First-principles data

Calculations on the band of the rock of CH3 bonded to Si (mixed with the bend of OH bonded to Si; antisymmetric Si-C stretch of CH3 bonded to Si; the highest in wavenumber of 3 such; 14 modes per cell) on trimethylsilylated α-cristobalite SiO$_{2}$(101) (2.4 OSiMe3/nm², 2.4 OH/nm²) (1.6 nm² supercell) with r2SCAN+rVV10 (remark: such values missed their lab check in r2SCAN+rVV10; one of several forms of this termination) yield a lowest harmonic frequency in the band of 841 cm⁻¹, a maximum harmonic wavenumber among the band's modes of 882 cm⁻¹, a vibrational wavenumber (harmonic, probing field normal to the surface) of 875 cm⁻¹ and a harmonic frequency for in-plane polarization of 856 cm⁻¹.